Relaxed structures from a DFT study of the aqueous cleavage of the Mo-O bond of MoO2(OH)-OMoO2OH (a cluster model of MoO3) by water; no further explicit waters, hydrolysis

They can include metastable forms and fragments. Learned potentials proposed many of the starting structures.

The reactants' complex (4 H, 2 Mo and 8 O atoms, singlet), relaxed in B3LYP-D4 in a continuum of water:
14
pbc="F F F"
O 2.253 -2.74 0.779
Mo 1.572 -1.32 0.137
O 2.384 -0.932 -1.307
O 1.779 0.036 1.363
O -0.264 -1.575 -0.246
Mo -1.751 -0.558 -0.754
O -2.283 -1.067 -2.283
O -1.298 1.08 -0.86
O -3.162 -0.795 0.445
O 0.897 2.313 0.539
H 1.517 0.982 1.056
H -3.251 -0.198 1.212
H 0.127 2.015 0.013
H 1.482 2.759 -0.094

The products' complex (4 H, 2 Mo and 8 O atoms, singlet), relaxed in B3LYP-D4 in a continuum of water:
14
pbc="F F F"
O -0.61 0.278 -3.731
Mo -0.324 0.24 -2.059
O -1.812 0.411 -1.22
O 0.805 1.649 -1.599
O 0.471 -1.383 -1.618
Mo 0.181 0.119 1.892
O 1.013 1.432 1.177
O 0.36 0.187 3.575
O -1.63 0.239 1.503
O 0.885 -1.46 1.143
H 0.928 1.761 -0.623
H -1.842 0.375 0.54
H 0.97 -2.274 1.673
H 0.603 -1.575 -0.653
